DFT results

Formula, Symmetry, Case, Functional, Remark, Result
amorphous indium gallium zinc oxide (In:Ga:Zn = 2:1:2 in atomic ratio) with interstitial hydrogen, -, "Δμ = 0 relative to ½H₂, EF = CBM, sample 1 with 161 atoms", DFT-r2SCAN, a learned potential made the glass; not checked against measurements; the trap may ionise in a larger cell; includes a lasting rearrangement of the glass, formation energy of the charge -1 defect at its most stable site as an OH group with two electrons trapped alongside 0.48 eV
an isolated pair of neutral Si and Hf atoms, -, "lowest electronic state found, head-on collision, by centre-of-mass energy", scalar-relativistic LDA, "not checked against measurements; lacks spin-orbit coupling, which matters here", distance of closest approach r0 at E = 1 eV 1.740 angstrom; distance of closest approach r0 at E = 3 eV 1.668 angstrom; distance of closest approach r0 at E = 10 eV 1.503 angstrom; distance of closest approach r0 at E = 30 eV 1.289 angstrom; distance of closest approach r0 at E = 100 eV 1.029 angstrom
isolated Mn⁰–As⁰ atom pair, -, "lowest-energy state found, zero impact parameter, as a function of c.m. collision energy", scalar-relativistic Hartree-Fock, not checked against measurements, distance of closest approach r0 at E = 1 eV 2.114 angstrom; distance of closest approach r0 at E = 3 eV 1.910 angstrom; distance of closest approach r0 at E = 10 eV 1.613 angstrom; distance of closest approach r0 at E = 30 eV 1.311 angstrom; distance of closest approach r0 at E = 100 eV 1.025 angstrom; distance of closest approach r0 at E = 300 eV 0.785 angstrom
the reaction Rh(PF3)* → Rh* + PF3* on Si-terminated MnP-type RhSi(011) (axes b < a < c), -, -, RPBE//rev-vdW-DF2, -, forward activation barrier from the adsorbed reactant 1.65 eV
the reaction NiCp2* → Ni(cyclo[CCHCHCHCH])(Cp)* + H* on Ni(111), -, -, RPBE//rev-vdW-DF2, -, forward activation barrier from the adsorbed reactant 1.05 eV; energy of the activated complex relative to the reactant in the gas phase 1.10 eV
InGaZnO4, P2/m, "Os on Ga's site, Ga and Zn ordered in rows, charge +3, spin 1, about Cs symmetry, nucleus: O with 1 Os at 1.76 Å and 2 Zn at 2.15 Å, 1.76 Å from the atom with the most spin", DD-PBE0 on HSE06 geometries, -, "¹⁷O Fermi contact term -7.13 MHz; oxygen-17 anisotropic hyperfine constant b, defined by A∥ = a + 2b -15.1 MHz; ¹⁷O quadrupolar coupling constant CQ 6.27 MHz; spin density integrated over the atom's Voronoi cell 0.155 electrons"
WO(OH)* → WO₂* + H* on W(110), -, -, r²SCAN+rVV10//rev-vdW-DF2, the same calculation in rev-vdW-DF2 missed its lab check, forward activation barrier from the adsorbed reactant 0.75 eV
Al at the Σ9 (114)[1-10] symmetric tilt grain boundary in bcc Mo, -, one solute atom per 0.84 nm², RPBE, only its sign in r2SCAN was checked against measurements, "Δ(2γ_int) per solute atom in the Rice-Wang model, solute at its most stable site on either fracture surface (negative = embrittling) -0.73 eV"